When a surface Co atom (bonded to 7 Si, and to O of the adsorbate; 0.5 Å below the adsorbate-free surface's top heavy atom) beside reacted CF3COOH (split into OH (on Co and Si) and C2F3O (on Co and Si)) on bare CoSi2(111), ending in a Si-Co-Si trilayer (coverage 0.91 per nm²) is calculated with r2SCAN on r2SCAN+rVV10 geometries (remark: other products may be lower), the Bader charge of Co (ground state) is -0.74 e and the Bader charge of Co (with the core hole, counting its charge) is -0.50 e.